Compound	Symmetry	Theory	Result
Sc4Co3Ni	P4/mmm	DFT-r2SCAN	μ_0M 0.13 T; spin polarization at E_F 48 %
Hf3N6Sc2Y	C2/m	DFT-r2SCAN	average volume per atom 12.0 Å³/atom
Sc2ZrRh5B2	P4/mbm	DFT-r2SCAN	imaginary part of the dielectric constant due to interband transitions at 3 eV 16; imaginary part of the dielectric constant due to interband transitions at 5 eV 14
Ba6Hf5S16	I4/mmm	r²SCAN with spin–orbit coupling	E_g (r2SCAN+SOC) 0.85 eV